DFT results

cubic Rb2LiLuCl6 (rubidium lithium lutetium chloride) (No. 225), O substitutional on Cl (O_Cl), sublattice concentration 1/24 by DFT-r2SCAN => cell length a 10.21 Å, average distance from the dopant site to its 2 nearest neighbors 2.067 Å, relative change in volume per atom -1.117 %
tetragonal Zn3S2Se (No. 115), Br substitutional on S (Br_S) (site 2 of 2), sublattice concentration 1/16 by DFT-HSE06 => calculated maximum gap around the Fermi energy 2.542 eV, calculated gap between the highest occupied and lowest unoccupied levels 0.000 eV
HfZr2N (R-3m), C substituting for N, 1 in 7 by DFT-r2SCAN => cell length a 3.242 Å, length of lattice vector c 23.69 Å, average distance from the dopant site to its 6 nearest neighbors 2.296 Å, relative change in volume per atom 0.585 %
trigonal RbMgRhCl6 (rubidium magnesium rhodium chloride) (No. 149), (11-20) facet, 9.4 Å thick film by HISS => CBM depth below vacuum 5.08 eV
tetragonal CaNi4Si6 (calcium nickel silicide) (No. 121), (001) facet, 8.4 Å thick film by DFT-PBEsol => surface energy σ 1.28 J/m2
trigonal VPt4SSe9 (No. 156), As substitutional on Se (As_Se) (site 8 of 9), sublattice concentration 1/27 by r²SCAN+D3(BJ) (remark: doubtful: the cells may differ in a second way, such as a distortion that only some of them made, so their differences needn't come from the stated change) => substitution energy 0.40 eV
hexagonal Hf4C2SbAs (11-20) surface (No. 187), 8.4 Å thick film by DFT-r2SCAN => avg. NN distance rNN 2.355 Å, film thickness (nucleus to nucleus) 7.670 Å, smallest interatomic separation 2.158 Å
Cu2CdSiS2Se2 (Fmm2) by DFT-HSE06 => calculated maximum gap around the Fermi energy 1.888 eV, calculated gap between the highest occupied and lowest unoccupied levels 1.888 eV
cubic Am4As3P (No. 221) by DFT-PBEsol => V/N 24.0 Å³/atom
monoclinic ZrMo3C2N2 (010) surface (No. 12), 4.4 Å thick film by DFT-PBEsol => surface energy σ 2.86 J/m2
monoclinic Zr8N2O (010) surface (No. 12), 7.6 Å thick film by DFT-HSE06 (remark: doubtful: it includes the strain energy of another functional's geometry) => surface energy σ 2.19 J/m2
orthorhombic LaY2RhPd2Sn3 (No. 38) by DFT-r2SCAN => V/N 22.3 Å³/atom
monoclinic Cu2Al2SeTe3 (No. 8) by PBEsol+D3(BJ) (remark: doubtful: it includes the strain energy of another functional's geometry) => heat of formation -0.23 eV per atom
rhombohedral HfZr2S3Se3 (No. 146), sheet, 1-layer-thick film by DFT (LDA) => calculated band gap 0.68 eV
hexagonal Ru6Ge2Si (No. 189) by r²SCAN+rVV10 => V/N 13.4 Å³/atom
rhombohedral Sc2NO (No. 166), W substitutional on Sc (W_Sc), sublattice concentration 1/26 by optB88-vdW => near-Fermi-level density of states (DOS, window half-width ≈ 0.4 eV) 0.269 states/eV per atom